PBE run on β-Si3N4 (P63/m), S substituting for N (site 2 of 2), 1 in 24 finished: a-axis lattice constant = 7.735 Å, c = 2.959 Å, doped-site bond distance d_avg, averaged over the 3 nearest neighbours = 2.160 Å, relative change in volume per atom = 3.010 %